DFT results

reaction Cu(hfac)* → Cu* + hfac* on Cu(111), hfac: hexafluoroacetylacetonate / rev-vdW-DF2 / Cu-O bond length in the transition state (breaking bond): 3.89 Å / ν‡ (magnitude of the imaginary frequency, fixed slab): 21 1/cm / net atomic Bader charges summed over the adsorbate in the transition state: -0.80 e / zero-point energy contribution to the forward activation barrier: -0.03 eV